DFT results

According to PBEsol on r2SCAN+rVV10 geometries, a freestanding HfO2 membrane with (001) faces and 8 cation layers, derived from the polar oIII polymorph (Pca2_1) (Ps along c, 1×2 surface mesh, O²⁻ added to and removed from the positive and negative faces respectively, 1 each per 52 Å² cell) (remark: not checked against measurements; rough, as the bare film leaves this phase) has an energy change from the bare film (per pair of charges put on the faces, negative if favorable) of 3.466 eV.
At the HSE06 on r2SCAN+rVV10 geometries level, a freestanding Hf0.5Zr0.5O2 membrane with (001) faces and 6 cation layers, derived from the polar oIII polymorph (Pca2_1) (polar axis c, Hf and Zr in alternate planes, with 1 × (O replaced by N on the positive face and O replaced by F on the negative face) per 26 Å² cell) (remark: not checked against measurements; rough, as the bare film leaves this phase) shows an energy change from the bare film (per pair of charges put on the faces, taking up HF and NH3 and giving off H2O, negative if favorable) of 2.327 eV.
At the LDA on r2SCAN+rVV10 geometries level, a t-ZrO2 (001) slab in vacuum (P42/nmc, 6 cation layers) (H2O adsorbed on both surfaces at 3 per 26 Å² each, indexed to lattice parameters 3.6, 3.6 and 5.2 Å) (remark: the same calculation in r2SCAN+rVV10 missed its lab check; the film left that phase as it relaxed, and what it became depends on the search) shows an energy change from the bare film (per H2O taken up, negative if favorable) of -1.447 eV.
According to r2SCAN+rVV10, a (0001) slab in vacuum with 3 cation layers cleaved from bulk wurtzite GaN (space group P6_3mc) (2×2 supercell, 3 OH⁻ adsorbed on the positive surface and as many H⁺ on the negative surface per 35 Å² cell) (remark: not checked against measurements; rough, as the bare film leaves this phase) has an energy change from the bare film (per pair of charges put on the faces, taking up H2O, negative if favorable) of -2.649 eV.